Computed values

## monoclinic hafnium oxide (P21/c), (Mg_Hf–Ta_Hf) defect complex, charge -2, spin 1/2, about C1 symmetry, nucleus: Hf with 7 O at 2.05 to 2.24 Å, 3.43 Å from the atom with the most spin
r²SCAN on HSE06 geometries results
net spin on the atom (in its Voronoi cell): 0.010 electrons

## 4H-SiC (P63mc), As on Si's site next to Mg on Si's site, 4H polytype, charge 0, spin 1/2, on the quasi-cubic site of Si and the quasi-cubic site of Si, about C1 symmetry, nucleus: Si with 4 C at 1.85 to 1.89 Å, 1.85 Å from the atom with the most spin, the lower in isotropic coupling's size of 2 such
PBEsol on HSE06 geometries results
net spin on the atom (in its Voronoi cell): 0.008 electrons